1. amorphous InGaZnO₄ cooled from the melt at 3 K/ps, Zn atom (with a share of the trapped electrons; neighbours O at 1.97, 2.03 and 2.18 Å; nearest metal Ga at 2.44 Å; 1.89 Å from the defect) at an O vacancy holding one H (charge -1; as H on metal; the missing O was bonded to 1 In, 1 Ga and 2 Zn; nearest metals Ga at 1.7 Å, Zn at 1.9 Å, In at 2.4 Å, Zn at 2.5 Å and Ga at 3.5 Å): HSE06 ΔSCF on r2SCAN geometries (remark: not checked against measurements; a learned potential made the glass; it may ionize in a larger cell; metals trap two of the electrons, and in HSE06 such forms are almost never as stable as charge +1; without the cell's charged background, about 0.2 eV higher per unit of positive charge) Zn 2p core-level binding energy shift relative to the Zn average in the defect-free film -0.49 eV